DFT results

crystal  system  theory  remark  surface energy γ (mean of both faces, relative to the crystal and free H2O at 0 K) [J/m2]  ΔE_ads per H2O vs. the bare slab (exothermic if negative) [eV]
a free-standing (111) film of 2 cation layers cut from monoclinic (P21/c) HfO2  with 4 H2O taken up on each face per 49 Å² cell  HSE06 on r²SCAN+rVV10 geometries  the same calculation in r2SCAN+rVV10 missed its lab check  -0.07  -1.057